DFT results

Q: What does DFT-PBEsol give for VW3CN3 (P-6m2)?
A: The bulk resistivity at room temperature is 14.4 μΩ-cm.

Q: What does DFT (r2SCAN) give for Zr2Cu4ZnAl (P-3m1)?
A: The bulk resistivity at room temperature is 29.4 μΩ-cm.

Q: What does DFT (r2SCAN) give for WCo (P4/mmm)?
A: The bulk resistivity at room temperature is 7.0 μΩ-cm.

Q: What does DFT-PBEsol give for phi-AgIn2 (I4/mcm)?
A: The bulk resistivity at room temperature is 10.2 μΩ-cm.

Task: estimate the DFT (r2SCAN) result for IrRhAl2 (Fm-3m).
Answer: bulk resistivity at room temperature 5.0 μΩ-cm

Q: What does DFT-PBEsol give for Sc4OSe3 (Cmmm) (remark: doubtful)?
A: The bulk resistivity at room temperature is 100.9 μΩ-cm.

Task: estimate the DFT-PBEsol result for Pt5Au (P-62m) (on the lattice of Pt5Cu).
Answer: bulk resistivity at room temperature 18.4 μΩ-cm

Q: What does DFT-PBEsol give for CrSi2-type tantalum digermanide?
A: The bulk resistivity at room temperature is 41.8 μΩ-cm.
Experiment gives it a resistivity of 70.5 μΩ cm (298 K).

Task: estimate the DFT (r2SCAN) result for Rh3Pt (Cmmm).
Answer: bulk resistivity at room temperature 6.6 μΩ-cm

Task: estimate the DFT-PBEsol result for niobium (Fd-3m).
Answer: bulk resistivity at room temperature 35.6 μΩ-cm
Experiment gives Nb (Im-3m) a resistivity of 12.5 μΩ cm (273.15 K, high purity).

Task: estimate the DFT (r2SCAN) result for Y2LiSi2 (P4/mbm).
Answer: bulk resistivity at room temperature 55.4 μΩ-cm

Task: estimate the DFT-PBEsol result for WMo5 (P-3m1).
Answer: bulk resistivity at room temperature 5.6 μΩ-cm